{"compound": "R-3 CaSnO3(0001) on P63/mmc MoTe2(0001)", "method": "r2SCAN+rVV10", "W_sep [J m-2]": 0.341, "closest atomic contact across the interface [angstrom]": 3.21, "interface dipole potential [eV]": -0.578}
{"compound": "I4/mmm Ba2SnO4(001) on C2/m Ga2O3(100)", "method": "r2SCAN+rVV10", "W_sep [J m-2]": 0.822, "closest atomic contact across the interface [angstrom]": 1.98, "interface dipole potential [eV]": -2.31}
{"compound": "orthorhombic perovskite BaTiO3(010) on top of Sr2PdO3(001)", "method": "r2SCAN+rVV10", "W_sep [J m-2]": 0.726, "closest atomic contact across the interface [angstrom]": 2.40, "interface dipole potential [eV]": 0.918}
{"compound": "tetragonal YSi2(001) on top of orthorhombic CaSnO3(010)", "method": "r2SCAN+rVV10", "remark": "this method failed a lab check: work of separation", "W_sep [J m-2]": 2.29}
{"compound": "Cu15Si4(110) on top of body-centered cubic W(110)", "method": "r2SCAN+rVV10", "W_sep [J m-2]": 4.16, "closest atomic contact across the interface [angstrom]": 2.51, "work function of Cu15Si4 minus that of W [eV]": -0.500}
{"compound": "Au(001)/β-gallia-structured Al2O3(100) interface", "method": "r2SCAN+rVV10", "remark": "this method failed a lab check: a work of adhesion's change between two substrates", "W_sep [J m-2]": 0.560, "interfacial work of adhesion (bounded above by 2γ of the metal) [J m-2]": 0.563, "wetting angle θ [°]": 127, "experiment": "Au on Al2O3: work of adhesion = 0.265 J/m² (liquid metal, sessile drop)"}
{"compound": "Al(111) on top of CrB(111)", "method": "r2SCAN+rVV10", "W_sep [J m-2]": 3.04, "closest atomic contact across the interface [angstrom]": 2.08, "work function of Al minus that of CrB [eV]": -1.02}
{"compound": "RuO2(100) on top of ScNiSb(110)", "method": "r2SCAN+rVV10", "remark": "this method failed a lab check: work of separation", "W_sep [J m-2]": 3.06}
{"compound": "Fe(100) on top of Sr3Sn2O7(100)", "method": "r2SCAN+rVV10", "remark": "this method failed a lab check: work of separation", "W_sep [J m-2]": 1.09}
{"compound": "ZnSe(111)B on top of rhombohedral InSe(0001), coincidence cell 2", "method": "r2SCAN+rVV10", "W_sep [J m-2]": 0.430, "closest atomic contact across the interface [angstrom]": 2.47, "interface dipole potential [eV]": 0.617}
{"compound": "NiAl(110) on TaN-ended TaN(0001) (ε-TaN structure)", "method": "r2SCAN+rVV10", "W_sep [J m-2]": 2.44, "interfacial work of adhesion (bounded above by 2γ of the metal) [J m-2]": 2.44, "wetting angle θ [°]": 77.4, "interface spacing [angstrom]": 2.01}
{"compound": "CrI3(0001) on top of Ge(111)", "method": "r2SCAN+rVV10", "W_sep [J m-2]": 0.470, "closest atomic contact across the interface [angstrom]": 3.45, "interface dipole potential [eV]": -0.172}